First-principles data

monoclinic Sn2P2O7 (C2/c), 119Sn nuclear gamma resonance (NGR) spectrum by r²SCAN+rVV10 -> δIS (Sn, rel. to CaSnO3 or SnO2) 3.05 mm/s, QS(Sn) 1.81 mm/s, zz component of the Sn electric-field-gradient tensor in its principal axis system -21.7 ×10²¹ V/m², η of the EFG at Sn 0.18
Mg8Ag2Sn (C2/m), 119Sn Mössbauer spectrum by r2SCAN -> δIS (Sn, rel. to CaSnO3 or SnO2) 2.19 mm/s, QS(Sn) -0.94 mm/s, zz component of the Sn electric-field-gradient tensor in its principal axis system 11.2 ×10²¹ V/m², η of the EFG at Sn 0.28